Relaxed structures from a DFT study of these cases:
- an O vacancy with added N near the interface of amorphous La2O3 on amorphous HfO2
- an O vacancy near the interface of amorphous La2O3 on amorphous HfO2

They can include metastable forms and reference structures, such as a clean host or a free molecule. Learned potentials proposed many of the starting structures, and made any amorphous part.

A periodic cell (Hf40La36NO133, charge +1), relaxed in r2SCAN:
210
Lattice="11 0 0 0 11 0 0 0 24.8596" pbc="T T T"
La 1.94 9.254 0.034
O 8.242 2.224 0.337
O 4.422 6.205 0.286
Hf 9.607 7.166 0.282
La 1.122 4.821 0.42
O 0.517 7.489 0.785
La 7.597 10.616 0.897
O 0.673 10.878 0.872
La 4.433 1.973 1.097
La 7.512 4.405 1.386
O 8.835 8.576 1.413
O 0.262 2.996 1.53
O 5.887 8.633 1.548
O 9.493 5.634 1.622
O 2.855 8.609 2.015
O 6.032 0.62 2.323
O 4.333 3.72 2.534
La 4.008 6.035 2.752
O 1.528 5.622 2.911
La 0.758 0.769 2.972
O 6.392 5.854 2.975
O 3.241 0.846 3.175
La 0.804 7.874 3.208
La 4.547 9.792 3.189
O 9.433 0.219 3.439
La 7.732 7.777 3.361
O 8.058 3.49 3.482
La 10.537 4.187 3.584
La 7.533 1.246 4.101
O 9.789 7.743 4.401
O 1.052 9.931 4.423
O 1.01 2.591 4.508
O 6.678 9.486 4.535
La 3.46 2.773 4.559
O 3.914 8.173 4.905
La 6.495 4.622 5.006
O 4.121 5.071 4.979
O 5.791 2.427 5.601
La 9.856 9.993 5.649
O 7.337 6.632 5.726
O 10.04 4.271 5.84
La 2.626 10.374 6.17
O 8.534 0.877 6.269
La 5.749 8.258 6.448
La 2.742 6.345 6.518
O 0.714 7.437 6.482
La 9.601 6.438 6.584
O 2.781 1.771 6.669
La 0.472 2.532 6.881
O 5.064 10.41 7.088
O 0.559 10.696 7.147
La 6.616 1.096 7.496
O 9.12 8.703 7.612
O 1.735 4.405 7.679
O 3.078 8.513 7.743
O 4.479 5.514 7.979
La 3.874 3.257 8.293
La 0.61 8.694 8.503
O 9.612 5.934 8.928
O 5.911 8.014 9
O 6.467 2.923 9.082
O 0.558 2.213 9.307
La 4.288 9.77 9.317
O 4.277 1.108 9.547
O 7.424 10.98 9.525
La 8.051 8.682 9.661
La 7.854 4.706 9.808
La 0.617 4.815 9.928
La 4.038 6.469 10.004
O 1.764 6.984 9.973
O 2.026 10.16 9.963
La 9.735 0.822 10.221
O 3.108 4.004 10.413
O 10.212 9.479 10.401
O 9.516 3.524 10.64
La 2.135 1.278 10.765
La 6.095 1.444 11.082
O 3.947 8.521 11.541
O 7.649 6.194 11.634
La 1.344 8.771 11.748
O 8.37 1.229 12.068
O 6.436 3.564 12.108
O 0.099 1.133 12.226
O 3.876 1.582 12.344
O 4.631 5.87 12.332
O 10.812 7.012 12.336
O 1.069 4.598 12.438
O 7.666 9.636 12.352
La 3.314 3.87 12.845
La 9.855 3.15 12.914
Hf 6.55 5.389 13.138
La 8.764 7.818 13.066
O 2.101 10.678 13.193
N 7.367 3.462 13.327
Hf 4.271 7.704 13.322
Hf 8.066 0.084 13.637
O 6.057 0.814 13.615
O 2.278 7.429 13.554
Hf 0.777 6.121 13.812
O 6.279 7.393 13.788
Hf 3.916 0.383 14.015
O 9.922 9.86 14.122
Hf 0.49 0.47 14.184
O 4.402 9.436 14.4
O 5.247 4.445 14.537
O 9.608 1.435 14.558
O 1.268 2.28 14.602
O 10.612 4.577 14.727
O 7.895 5.903 14.785
Hf 6.273 2.515 14.931
O 2.411 5.022 14.901
O 4.157 2.083 15.011
O 10.322 7.254 15.022
O 4.472 7.09 15.515
O 7.663 9.07 15.472
O 7.484 0.874 15.689
Hf 6.604 7.232 15.834
O 2.661 10.896 15.851
O 8.076 3.426 16.023
Hf 1.139 3.704 15.977
Hf 9.385 5.436 16.139
Hf 9.715 8.937 16.076
O 10.976 0.003 16.222
Hf 4.129 4.935 16.162
O 5.084 0.066 16.382
Hf 3.943 9.112 16.388
Hf 9.3 1.46 16.679
O 5.452 3.046 16.866
O 2.913 3.457 16.898
O 0.377 5.679 16.889
O 8.619 7.201 17.006
Hf 6.816 10.367 17.035
Hf 3.755 1.562 17.162
O 10.669 2.94 17.153
O 5.936 5.618 17.239
O 2.223 8.397 17.169
O 5.755 8.538 17.24
O 8.823 10.472 17.431
Hf 1.446 10.353 17.557
O 3.327 6.076 17.653
O 10.842 8.92 17.753
Hf 7.105 3.704 17.85
O 1.833 1.405 18.013
O 8.764 4.916 18.053
O 7.883 1.853 18.174
O 3.494 10.359 18.221
Hf 1.4 6.633 18.296
O 1.405 4.541 19.001
Hf 4.816 6.279 18.99
O 6.233 10.4 18.974
O 10.095 1.085 19.088
O 4.583 1.729 19.119
Hf 0.565 2.661 19.167
Hf 8.864 6.543 19.207
O 8.453 8.529 19.194
Hf 9.834 10.04 19.315
O 10.833 6.977 19.648
O 0.916 10.354 19.554
O 6.824 6.538 19.665
O 7.005 3.451 19.848
O 4.412 4.583 19.846
Hf 4.444 10.833 19.934
O 2.692 6.68 20.086
O 4.758 7.999 20.055
Hf 6.663 8.677 20.124
Hf 8.42 1.893 20.329
O 9.925 3.331 20.295
O 1.699 2.637 20.84
Hf 5.225 2.874 20.786
Hf 2.404 4.711 20.829
O 8.456 10.787 20.754
O 3.13 9.692 21.137
O 10.323 9.155 21.222
O 9.04 5.897 21.267
O 5.722 10.001 21.387
O 0.616 5.244 21.49
Hf 1.202 9.99 21.467
O 4.102 1.1 21.64
O 6.683 1.704 21.619
Hf 3.587 7.688 21.826
O 7.536 7.993 21.776
Hf 10.801 7.063 21.921
O 3.692 3.53 22.049
Hf 10.095 4.073 22.265
O 6.078 4.284 22.258
O 9.071 2.225 22.386
Hf 7.315 5.979 22.45
O 1.515 8.166 22.419
Hf 8.537 9.617 22.514
O 2.962 5.889 22.576
O 1.07 0.471 22.699
O 5.348 6.737 22.663
Hf 2.439 2.072 22.851
Hf 4.976 10.761 23.103
O 9.669 8.129 23.331
Hf 7.24 2.6 23.449
O 0.627 3.167 23.357
O 8.358 4.431 23.388
Hf 4.465 4.809 23.605
O 10.575 5.794 23.64
O 4.096 8.873 23.627
O 6.688 9.482 23.811
O 9.062 10.781 23.947
O 3.344 0.626 24.112
O 6.044 1.014 24.201
O 3.042 3.475 24.446
O 7.399 6.667 24.409
La 10.452 1.492 24.569
Hf 5.676 7.804 24.615
O 5.836 3.657 24.697

A periodic cell (Hf40La36NO133, charge +3, net moment 2 μB), relaxed in r2SCAN:
210
Lattice="11 0 0 0 11 0 0 0 24.8596" pbc="T T T"
La 1.946 9.238 0.034
O 8.247 2.217 0.339
O 4.419 6.2 0.28
Hf 9.61 7.153 0.282
La 1.116 4.809 0.433
O 0.526 7.465 0.771
La 7.609 10.606 0.904
O 0.677 10.86 0.871
La 4.443 1.968 1.105
La 7.514 4.401 1.385
O 8.857 8.567 1.415
O 0.265 2.977 1.543
O 5.902 8.633 1.54
O 9.501 5.622 1.623
O 2.862 8.582 2.013
O 6.035 0.612 2.327
O 4.369 3.703 2.56
La 4.002 6.026 2.741
O 1.526 5.6 2.905
La 0.759 0.76 2.962
O 6.384 5.857 2.964
O 3.239 0.827 3.209
La 0.795 7.856 3.182
La 4.55 9.781 3.174
La 7.735 7.764 3.341
O 9.418 0.219 3.427
O 8.059 3.491 3.488
La 10.535 4.165 3.587
La 7.53 1.253 4.091
O 9.789 7.725 4.4
O 1.037 9.911 4.408
O 1.004 2.567 4.524
O 6.683 9.471 4.533
La 3.448 2.768 4.563
O 3.913 8.171 4.905
La 6.475 4.618 4.988
O 4.101 5.074 4.986
La 9.849 9.989 5.608
O 5.775 2.441 5.66
O 7.333 6.614 5.723
O 10.053 4.248 5.865
La 2.619 10.373 6.127
O 8.537 0.874 6.265
La 5.755 8.255 6.405
La 2.743 6.34 6.506
La 9.601 6.425 6.542
O 0.713 7.411 6.488
O 2.772 1.766 6.691
La 0.455 2.5 6.882
O 5.076 10.401 7.087
O 0.559 10.68 7.123
La 6.63 1.088 7.477
O 9.115 8.704 7.586
O 1.741 4.379 7.724
O 3.056 8.506 7.722
O 4.481 5.488 7.995
La 3.87 3.247 8.27
La 0.603 8.693 8.468
O 9.617 5.982 8.925
O 5.895 7.978 9.018
O 6.54 2.854 9.191
O 0.497 2.161 9.338
La 4.267 9.739 9.267
O 4.28 1.084 9.547
O 7.414 10.94 9.543
La 8.055 8.638 9.585
La 7.904 4.708 9.751
La 0.634 4.847 9.901
O 2.007 10.163 9.944
La 4.046 6.461 9.993
O 1.778 6.993 9.979
La 9.724 0.787 10.257
O 3.121 4.001 10.438
O 10.187 9.449 10.438
La 2.148 1.272 10.732
O 9.546 3.608 10.697
La 6.093 1.303 11.031
O 3.929 8.539 11.54
O 7.621 6.147 11.645
La 1.331 8.788 11.721
O 8.355 1.349 12.131
O 6.564 3.563 12.084
O 0.117 1.101 12.24
O 3.894 1.59 12.348
O 10.825 7.006 12.334
O 4.616 5.896 12.399
O 7.69 9.733 12.361
O 1.074 4.606 12.453
La 3.267 3.847 12.847
La 10.064 3.138 12.906
La 8.809 7.897 13.004
N 7.323 3.361 13.083
Hf 6.486 5.587 13.165
O 2.116 10.689 13.204
Hf 4.218 7.776 13.333
O 2.248 7.501 13.598
Hf 8.097 0.135 13.688
O 6.068 0.886 13.661
O 6.283 7.492 13.748
Hf 0.773 6.159 13.84
Hf 3.903 0.407 14.027
O 9.929 9.882 14.132
Hf 0.521 0.464 14.234
O 4.422 9.469 14.425
O 5.397 4.349 14.505
O 9.636 1.464 14.582
O 1.254 2.322 14.577
O 10.605 4.596 14.718
O 7.865 5.915 14.733
O 2.439 5.037 14.878
O 4.116 2.11 15.04
O 10.294 7.267 14.997
Hf 6.205 2.442 15.107
O 4.51 7.055 15.472
O 7.657 9.108 15.463
O 7.523 0.877 15.714
Hf 6.628 7.285 15.849
O 2.644 10.904 15.847
O 8.006 3.465 16.007
Hf 1.144 3.737 16.001
Hf 4.151 4.957 16.133
Hf 9.363 5.44 16.12
Hf 9.704 8.944 16.084
O 10.975 10.998 16.24
O 5.103 0.15 16.381
Hf 3.925 9.15 16.407
Hf 9.323 1.456 16.733
O 5.44 3.027 16.921
O 2.921 3.485 16.896
O 0.374 5.687 16.851
O 8.578 7.203 16.964
O 10.664 2.962 17.141
Hf 6.811 10.39 17.062
Hf 3.72 1.574 17.212
O 5.944 5.619 17.218
O 2.233 8.398 17.172
O 5.74 8.567 17.221
O 8.815 10.455 17.441
O 3.337 6.063 17.613
Hf 1.431 10.345 17.582
O 10.839 8.908 17.749
Hf 7.111 3.75 17.891
O 1.807 1.412 18.006
O 8.787 4.925 18.045
O 7.865 1.874 18.168
O 3.496 10.38 18.204
Hf 1.398 6.613 18.302
O 10.081 1.084 19.023
O 1.396 4.541 18.979
Hf 4.796 6.269 18.991
O 6.231 10.396 18.985
O 4.563 1.723 19.138
Hf 0.552 2.668 19.179
Hf 8.866 6.529 19.241
O 8.452 8.51 19.186
Hf 9.823 10.03 19.326
O 6.811 6.522 19.636
O 10.839 6.966 19.636
O 0.901 10.367 19.562
O 4.412 4.564 19.832
O 7.013 3.455 19.869
O 4.755 7.993 20.047
Hf 4.44 10.824 19.956
O 2.707 6.661 20.053
Hf 6.66 8.658 20.128
Hf 8.411 1.885 20.344
O 9.919 3.316 20.293
O 1.695 2.635 20.832
Hf 5.223 2.869 20.804
Hf 2.406 4.701 20.829
O 8.466 10.783 20.752
O 3.117 9.676 21.111
O 10.323 9.136 21.218
O 9.038 5.885 21.262
O 5.717 9.984 21.39
O 0.614 5.232 21.476
Hf 1.196 9.979 21.476
O 4.103 1.086 21.648
O 6.681 1.688 21.621
Hf 3.598 7.686 21.831
O 7.541 7.973 21.764
Hf 10.808 7.052 21.933
O 3.687 3.519 22.051
Hf 10.101 4.061 22.273
O 6.074 4.275 22.262
O 9.069 2.216 22.379
O 1.52 8.153 22.417
Hf 7.315 5.965 22.463
Hf 8.533 9.603 22.523
O 2.97 5.882 22.55
O 1.075 0.461 22.703
O 5.354 6.732 22.662
Hf 2.44 2.062 22.864
Hf 4.986 10.757 23.115
O 9.666 8.117 23.33
O 0.628 3.155 23.358
O 8.362 4.419 23.39
Hf 7.244 2.588 23.459
Hf 4.462 4.799 23.612
O 10.576 5.782 23.631
O 4.099 8.866 23.617
O 6.697 9.47 23.805
O 9.064 10.774 23.943
O 3.352 0.621 24.119
O 6.053 1.005 24.212
O 7.401 6.657 24.416
O 3.043 3.469 24.452
La 10.456 1.478 24.574
Hf 5.679 7.796 24.614
O 5.837 3.649 24.698

A periodic cell (Hf40La36NO133, net moment 1 μB), relaxed in r2SCAN:
210
Lattice="11 0 0 0 11 0 0 0 24.8596" pbc="T T T"
La 1.926 9.222 0.036
O 8.252 2.232 0.345
O 4.424 6.199 0.283
Hf 9.593 7.141 0.285
La 1.15 4.822 0.408
O 0.501 7.47 0.801
O 0.668 10.859 0.839
La 7.616 10.61 0.92
La 4.419 1.959 1.094
O 8.813 8.555 1.396
O 0.312 2.975 1.491
La 7.478 4.387 1.454
O 5.872 8.62 1.548
O 9.47 5.603 1.612
O 2.835 8.598 2.012
O 6.021 0.618 2.302
O 4.336 3.714 2.518
La 4.021 6.027 2.776
O 1.543 5.592 2.862
La 0.74 0.732 2.955
O 6.383 5.841 2.999
O 3.232 0.839 3.131
La 0.81 7.844 3.236
La 4.527 9.786 3.182
O 9.39 0.198 3.363
La 7.713 7.773 3.376
La 10.574 4.166 3.546
O 8.067 3.503 3.557
La 7.506 1.238 4.097
O 9.788 7.765 4.39
O 1.056 9.917 4.42
O 1.002 2.509 4.488
La 3.455 2.754 4.545
O 6.626 9.501 4.501
O 3.899 8.134 4.875
O 4.087 5.041 4.991
La 6.481 4.626 5.11
O 5.752 2.405 5.573
La 9.849 9.975 5.645
O 7.314 6.718 5.657
O 10.359 4.424 5.763
O 8.489 0.817 6.217
La 2.598 10.399 6.187
La 5.724 8.289 6.434
La 2.707 6.336 6.525
O 0.684 7.449 6.499
La 9.555 6.415 6.603
O 2.767 1.799 6.681
La 0.478 2.591 6.886
O 5.069 10.447 7.091
O 0.545 10.68 7.154
La 6.63 1.158 7.505
O 9.097 8.719 7.593
O 1.748 4.423 7.747
O 3.07 8.53 7.714
O 4.464 5.531 7.966
La 3.866 3.262 8.322
La 0.582 8.666 8.508
O 9.685 6.07 8.99
O 5.902 8.021 8.998
O 6.361 2.918 9.207
O 0.575 2.209 9.314
La 4.273 9.775 9.303
O 7.432 0 9.509
O 4.23 1.093 9.561
La 8.054 8.679 9.638
La 7.869 4.69 9.703
La 0.619 4.855 9.946
La 4.073 6.473 10.003
O 1.8 7.002 9.987
O 2.013 10.148 9.964
La 9.722 0.843 10.187
O 3.124 4.02 10.441
O 10.192 9.489 10.409
O 9.511 3.537 10.619
La 2.117 1.272 10.768
La 6.071 1.436 11.08
O 7.642 6.176 11.616
O 3.959 8.533 11.55
La 1.353 8.764 11.741
O 8.361 1.234 12.061
O 0.084 1.15 12.229
O 6.368 3.527 12.186
O 4.635 5.876 12.34
O 10.819 7.007 12.333
O 3.854 1.575 12.36
O 1.072 4.597 12.448
O 7.649 9.636 12.36
La 3.332 3.871 12.841
La 9.832 3.163 12.89
La 8.764 7.817 13.039
Hf 6.56 5.386 13.124
O 2.086 10.667 13.207
Hf 4.277 7.707 13.324
N 7.357 3.454 13.351
Hf 8.053 0.092 13.627
O 6.048 0.808 13.63
O 2.284 7.423 13.556
Hf 0.782 6.117 13.812
O 6.285 7.392 13.788
Hf 3.904 0.385 14.023
O 9.908 9.865 14.12
Hf 0.469 0.476 14.164
O 4.402 9.438 14.409
O 9.6 1.451 14.554
O 1.28 2.268 14.61
O 5.255 4.458 14.558
O 10.614 4.57 14.727
O 7.904 5.904 14.778
Hf 6.268 2.517 14.938
O 2.414 5.021 14.909
O 4.157 2.085 15.022
O 10.321 7.258 15.014
O 4.477 7.094 15.521
O 7.66 9.068 15.48
O 7.483 0.877 15.696
Hf 6.608 7.227 15.831
O 2.676 10.897 15.868
O 8.086 3.431 16.032
Hf 1.143 3.696 15.969
Hf 9.386 5.431 16.136
Hf 9.712 8.935 16.066
O 10.978 0.009 16.214
Hf 4.13 4.933 16.167
O 5.092 0.064 16.4
Hf 3.951 9.11 16.397
Hf 9.302 1.462 16.667
O 5.457 3.042 16.879
O 2.912 3.455 16.906
O 0.376 5.683 16.887
O 8.622 7.197 17.003
Hf 6.824 10.363 17.038
Hf 3.758 1.559 17.168
O 10.676 2.936 17.156
O 5.942 5.618 17.245
O 2.224 8.396 17.165
O 5.763 8.531 17.249
O 8.83 10.482 17.433
Hf 1.447 10.351 17.55
O 3.334 6.082 17.657
O 10.839 8.924 17.742
Hf 7.113 3.703 17.856
O 1.835 1.399 18.021
O 8.771 4.918 18.056
O 7.904 1.859 18.182
O 3.495 10.351 18.233
Hf 1.403 6.631 18.293
O 1.409 4.547 19
Hf 4.824 6.283 18.992
O 6.239 10.402 18.978
O 10.111 1.079 19.12
O 4.588 1.727 19.123
Hf 0.568 2.663 19.165
Hf 8.871 6.546 19.203
O 8.455 8.531 19.187
Hf 9.84 10.037 19.316
O 0.925 10.331 19.55
O 10.839 6.986 19.643
O 6.832 6.538 19.672
O 4.421 4.584 19.843
O 7.014 3.452 19.853
Hf 4.45 10.832 19.938
O 2.701 6.681 20.089
O 4.765 8.003 20.056
Hf 6.671 8.681 20.128
Hf 8.429 1.891 20.338
O 9.93 3.337 20.293
O 1.709 2.64 20.831
Hf 5.235 2.874 20.79
Hf 2.411 4.713 20.828
O 8.454 10.778 20.757
O 3.138 9.692 21.145
O 10.325 9.154 21.226
O 9.047 5.905 21.259
O 5.728 10.002 21.392
O 0.622 5.25 21.482
Hf 1.207 9.986 21.465
O 4.112 1.101 21.64
O 6.694 1.708 21.625
Hf 3.594 7.686 21.829
O 7.542 7.993 21.776
Hf 10.8 7.064 21.923
O 3.698 3.531 22.043
Hf 10.104 4.074 22.26
O 6.078 4.285 22.256
O 9.085 2.221 22.387
Hf 7.317 5.976 22.439
O 1.518 8.162 22.418
Hf 8.538 9.615 22.524
O 2.963 5.887 22.581
O 1.069 0.479 22.677
O 5.349 6.736 22.654
Hf 2.447 2.07 22.842
Hf 4.981 10.756 23.109
O 0.64 3.169 23.34
O 9.675 8.13 23.338
O 8.365 4.43 23.363
Hf 7.251 2.602 23.464
Hf 4.474 4.806 23.608
O 10.58 5.792 23.632
O 4.098 8.866 23.63
O 6.691 9.477 23.815
O 9.054 10.791 23.948
O 3.342 0.62 24.101
O 6.048 1.014 24.199
O 3.054 3.468 24.433
O 7.396 6.658 24.397
La 10.463 1.495 24.559
Hf 5.68 7.799 24.616
O 5.847 3.657 24.699

A periodic cell (Hf40La36NO133, charge +4, net moment 1 μB), relaxed in r2SCAN:
210
Lattice="11 0 0 0 11 0 0 0 24.8596" pbc="T T T"
La 1.947 9.295 0.009
O 4.433 6.201 0.295
Hf 9.651 7.188 0.305
O 8.249 2.227 0.351
La 1.155 4.832 0.404
O 0.56 7.496 0.794
La 7.631 10.616 0.903
O 0.675 10.899 0.873
La 4.485 1.992 1.115
La 7.541 4.416 1.364
O 8.893 8.602 1.449
O 0.254 3.035 1.547
O 5.941 8.605 1.569
O 9.486 5.702 1.691
O 2.895 8.634 1.988
O 6.053 0.597 2.338
O 4.561 3.703 2.641
La 4.057 6.037 2.728
O 1.609 5.616 2.899
La 0.755 0.811 2.952
O 6.433 5.904 2.971
O 3.248 0.857 3.206
La 0.948 7.891 3.198
La 4.584 9.794 3.167
La 7.789 7.744 3.33
O 9.425 0.225 3.453
O 8.095 3.511 3.476
La 10.56 4.228 3.581
La 7.55 1.291 4.077
O 1.035 9.972 4.386
O 1.015 2.618 4.528
O 9.886 7.678 4.511
O 6.692 9.387 4.532
La 3.462 2.768 4.567
O 3.869 8.131 4.845
La 6.479 4.591 4.951
O 4.102 5.098 5.019
La 9.837 10.013 5.613
O 5.774 2.433 5.656
O 7.35 6.575 5.741
O 10.012 4.245 5.87
O 0.631 7.502 6.079
La 2.598 10.392 6.098
O 8.485 0.85 6.262
La 5.717 8.204 6.371
La 2.717 6.295 6.455
La 9.525 6.362 6.613
O 2.773 1.792 6.701
La 0.45 2.53 6.879
O 5.029 10.354 7.044
O 0.533 10.68 7.124
La 6.575 1.066 7.468
O 2.912 8.498 7.638
O 9.15 8.671 7.608
O 1.688 4.435 7.689
O 4.408 5.517 7.962
La 3.861 3.251 8.289
La 0.547 8.723 8.47
O 9.623 5.924 8.939
O 5.858 7.988 8.978
O 6.468 2.862 9.176
La 4.196 9.704 9.219
O 0.528 2.192 9.338
O 4.268 1.031 9.539
O 7.419 10.953 9.527
La 8.011 8.676 9.607
La 7.883 4.668 9.782
La 0.619 4.825 9.932
O 1.954 10.144 9.919
La 4.008 6.443 10.005
O 1.75 7.001 9.954
La 9.722 0.818 10.258
O 3.116 4.013 10.427
O 10.184 9.446 10.388
La 2.141 1.251 10.746
O 9.523 3.548 10.699
La 6.073 1.281 11.038
O 3.908 8.524 11.523
O 7.614 6.124 11.648
La 1.312 8.776 11.728
O 8.341 1.33 12.131
O 6.549 3.546 12.082
O 0.109 1.094 12.233
O 3.891 1.585 12.34
O 10.818 6.992 12.334
O 7.699 9.711 12.336
O 4.605 5.886 12.399
O 1.068 4.592 12.456
La 10.051 3.123 12.932
La 3.262 3.834 12.868
La 8.801 7.87 13.02
N 7.309 3.345 13.08
Hf 6.472 5.573 13.173
O 2.112 10.688 13.187
Hf 4.212 7.771 13.327
O 2.242 7.494 13.593
Hf 8.093 0.11 13.685
O 6.06 0.864 13.655
O 6.276 7.482 13.744
Hf 0.771 6.149 13.847
Hf 3.897 0.398 14.027
O 9.934 9.866 14.123
Hf 0.519 0.452 14.239
O 4.415 9.461 14.42
O 5.39 4.337 14.508
O 9.631 1.442 14.577
O 1.242 2.316 14.574
O 10.602 4.59 14.724
O 7.861 5.907 14.735
O 2.434 5.03 14.879
O 4.105 2.107 15.032
O 10.294 7.257 15.002
Hf 6.197 2.423 15.111
O 4.505 7.047 15.467
O 7.657 9.104 15.452
O 7.522 0.866 15.708
Hf 6.624 7.281 15.849
O 2.634 10.893 15.835
O 8.004 3.448 16.008
Hf 1.139 3.728 16.007
Hf 4.149 4.956 16.14
Hf 9.364 5.442 16.126
Hf 9.704 8.941 16.087
O 10.969 10.988 16.239
O 5.1 0.155 16.372
Hf 3.918 9.144 16.404
Hf 9.315 1.454 16.737
O 5.434 3.022 16.92
O 2.918 3.483 16.9
O 0.374 5.68 16.858
O 8.575 7.205 16.966
O 10.659 2.958 17.144
Hf 6.805 10.387 17.062
Hf 3.718 1.573 17.216
O 5.943 5.616 17.221
O 2.231 8.393 17.177
O 5.735 8.568 17.212
O 8.809 10.448 17.442
O 3.338 6.061 17.621
Hf 1.429 10.341 17.582
O 10.837 8.907 17.754
Hf 7.108 3.745 17.887
O 1.804 1.41 18
O 8.782 4.923 18.047
O 7.856 1.865 18.168
O 3.497 10.383 18.198
Hf 1.398 6.606 18.311
O 10.074 1.087 19.023
O 1.397 4.539 18.992
Hf 4.798 6.266 19.001
O 6.229 10.386 18.986
O 4.561 1.721 19.143
Hf 0.556 2.664 19.185
Hf 8.867 6.525 19.248
O 8.455 8.506 19.196
Hf 9.821 10.031 19.325
O 6.814 6.521 19.647
O 10.84 6.965 19.645
O 0.897 10.377 19.561
O 4.412 4.562 19.844
O 7.012 3.45 19.868
Hf 4.441 10.82 19.957
O 2.71 6.657 20.064
O 4.759 7.989 20.058
Hf 6.665 8.656 20.14
Hf 8.413 1.887 20.342
O 9.924 3.319 20.298
O 1.702 2.632 20.839
Hf 5.225 2.867 20.806
Hf 2.408 4.699 20.839
O 8.467 10.787 20.755
O 3.116 9.673 21.105
O 10.326 9.14 21.221
O 9.044 5.884 21.276
O 5.718 9.985 21.397
O 0.62 5.242 21.492
Hf 1.199 9.986 21.471
O 6.683 1.687 21.629
O 4.104 1.084 21.655
Hf 3.6 7.689 21.838
O 7.55 7.977 21.78
Hf 10.813 7.063 21.94
O 3.696 3.52 22.066
Hf 10.104 4.071 22.274
O 6.092 4.276 22.266
O 9.072 2.227 22.384
O 1.525 8.163 22.422
Hf 7.328 5.972 22.481
Hf 8.545 9.612 22.524
O 2.973 5.885 22.566
O 1.093 0.454 22.72
O 5.362 6.73 22.68
Hf 2.453 2.059 22.874
Hf 5 10.766 23.121
O 9.684 8.138 23.346
O 0.646 3.167 23.358
O 8.375 4.425 23.415
Hf 7.249 2.595 23.457
Hf 4.478 4.809 23.608
O 4.109 8.875 23.623
O 10.584 5.798 23.655
O 6.705 9.48 23.82
O 9.072 10.792 23.939
O 3.369 0.627 24.137
O 6.063 1.016 24.226
O 7.416 6.671 24.431
O 3.063 3.478 24.48
La 10.454 1.507 24.57
Hf 5.692 7.803 24.622
O 5.849 3.662 24.701
